Calculations on IrCo4 [C2/m] (-2.4% uniaxial strain along [100], other dimensions held) with GGA-PBEsol yield a theoretical band gap E_g of 0.00 eV. With HSE12s, we obtain for monoclinic Cd₈SeS₃Te₄ [Pm, No. 6] (at 4 gigapascals) a theoretical band gap E_g of 0.98 eV.